Simulation summary

According to r²SCAN, Pb2BiVO6 (110) (Cmc21) has a surface energy per unit area of 0.20 J/m^2.